Calculated properties

Within SevenNet-0 (machine-learned potential), ZnNiSb2 [P-3m1] is found to have an energy of formation of -0.19 eV/atom.
Within DFT (PBEsol), WAl [P4/nmm] is found to have a resistivity from phonons at 300 K (in the basal plane) of 11.90 μΩ cm, a resistivity from phonons at 300 K (along c) of 30.06 μΩ cm, an electron-phonon coupling constant λ of 0.290 and an electrons' mean free path at 300 K of 9.955 nm.
Within DD-RSH-CAM, ordered Mg0.5Cd0.5S0.5Se0.5 [Pmm2] (under biaxial strain of +1.6% in the (010) plane, other dimensions fixed) is found to have a calculated smallest direct gap of 3.049 eV.
Within optB88-vdW, Hf2Sn [I4/mmm] is found to have a density of states within about 0.2 eV of the Fermi level of 0.509 states/eV per atom and a mean Fermi velocity of 3.333 10⁵ m/s.
Within PET-OMAD-S (machine-learned potential), ScHfCuZn [P4mm] is found to have an elastic constant C44 of 61.69 GPa, a Poisson's ratio (Hill average) of 0.319, a longitudinal speed of sound in a polycrystal of 4.230 km/s, a transverse speed of sound in a polycrystal of 2.183 km/s and an elastic Debye temperature of 282.6 K.
ZnPb3Te4 [R3m] was studied in HSE06 hybrid DFT, where its volume equals 41.5 Å³/atom.
1T-palladium diselenide was studied in DFT-LDA, where its density of states within about 0.2 eV of the Fermi level equals 0.406 states/eV per atom and its mean Fermi velocity equals 5.923 10⁵ m/s.
Within r²SCAN+D4, ordered In0.75Ga0.25As0.25Sb0.75 [R3m] (lattice parameters set to In3GaPSb3 values) is found to have a calculated band gap of 0.00 eV.
Ti2GaC [R3m] was studied in HSE06 hybrid DFT, where its lowest optical phonon at the zone centre (negative if imaginary) equals 117.3 cm⁻¹.
ScInCaSe3 [Cmcm] was studied in r²SCAN0, where its volume equals 27.0 Å³/atom.
Re3Si4 [I4/mmm] was studied in DFT (PBEsol) (remark: without LO-TO splitting), where its top optical phonon equals 432 cm-1.
Within DFT (PBEsol), ZrNbNiSi3 [Amm2] is found to have a volume of 15.2 Å³/atom.
Within HSE06 hybrid DFT, ordered Si0.5Ge0.1Sn0.4 [I-4m2] (at 8 gigapascals) is found to have a volume of 23.6 Å³/atom.
Within r2SCAN meta-GGA, Ca3In2O6 [I4/mmm] is found to have a density of 4.649 g/cm³, a mean distance to the nearest neighbour of 2.119 Å, a lattice constant a of 4.058 Å, a lattice constant c of 19.34 Å and a mean distance from the In site to its 5 nearest neighbours of 2.067 Å.
RuAl3 [Pm-3n] was studied in TM, where its calculated band gap equals 0.00 eV.
Within vdW-DF3-opt1, hexagonal indium(III) nitride (strained +1.5% in shear between [1-100] and [0001]) is found to have a lowest optical phonon at the zone centre (negative if imaginary) of 82.72 cm⁻¹.
Sc3HfZr2Ni6 [C2/m] (-1% equibiaxial strain in (001)) was studied in HISS, where its density of states within about 0.4 eV of the Fermi level equals 0.472 states/eV per atom, its energy relative to the unstrained cell equals 1.845 meV/atom and its mean in-plane stress, positive in tension equals -1.804 GPa.
Sr3Ca3GeS8 [R-3m] was studied in r2SCAN meta-GGA (remark: without LO-TO splitting), where its top optical phonon equals 282 cm-1.
Within SCAN+rVV10, L12 Ni3Sn [Pm-3m] (+1.6% uniaxial strain along [001], other dimensions held) is found to have a density of states within about 0.2 eV of the Fermi level of 0.664 states/eV per atom, a mean Fermi velocity of 1.494 10⁵ m/s, an energy relative to the unstrained cell of 2.471 meV/atom and a uniaxial stress, positive in tension of 3.827 GPa.
Y2C3N6 [C2/m] (-4.5% equibiaxial strain in (001)) was studied in r2SCAN meta-GGA (remark: without LO-TO splitting), where its top optical phonon equals 2139 cm-1.
Ge4SF6 [R3] (at 4.5 gigapascals) was studied in r²SCAN+D3(BJ), where its change in volume equals -15.37 %.
Within r2SCAN meta-GGA, BaSeI [Immm] is found to have an energy of formation of -1.94 eV/atom.
ordered Cd0.25Zn0.75Te [P-43m] (lattice parameters set to PbZn3Te4 values) was studied in HSE06 hybrid DFT, where its calculated smallest direct gap equals 1.509 eV.
HfAu4 [I4/m] ([001] axis strained uniaxially by +1%) was studied in r2SCAN meta-GGA, where its volume equals 17.8 Å³/atom.
Ra2AuInO4 [P4/mmm] (+0.75% biaxial strain in the (110) plane) was studied in DFT (PBEsol), where its energy relative to the unstrained cell equals 1.174 meV/atom and its mean in-plane stress, positive in tension equals 1.319 GPa.
Within RS-DDH, ordered K0.5Na0.5Mg0.25Zn0.75P [Fmm2] is found to have a calculated band gap of 1.72 eV.
h-BN [P63/mmc] (+1.5% shear strain between [1-100] and [0001]) was studied in rVV10, where its lowest optical phonon at the zone centre (negative if imaginary) equals 46.48 cm⁻¹.
Ag4HF3 [Pm-3m] was studied in PET-MAD-S 1.6+D3(BJ) (machine-learned potential), where its lowest optical phonon at the zone centre (negative if imaginary) equals -209.4 cm⁻¹.
Within HSE06 hybrid DFT, ordered ZnS0.5Se0.5 [Cm] is found to have a highest zone-centre vibration of the computed cell of 304.1 cm⁻¹.
Within DFT-LDA, Pt3Zn2Al [Cmmm] is found to have a density of states within about 0.2 eV of the Fermi level of 0.272 states/eV per atom.
MoNi [Pmma] (strained +2.25% in shear between [001] and [100]) was studied in PET-MAD-S 1.6 (machine-learned potential) (remark: without LO-TO splitting), where its top optical phonon equals 263 cm-1.
CsSnSb [P3m1] was studied in PET-OMAD-S (machine-learned potential) (remark: doubtful: it relaxed to a cell whose proportions differ from the given one's by over 8%; without LO-TO splitting), where its top optical phonon equals 150 cm-1.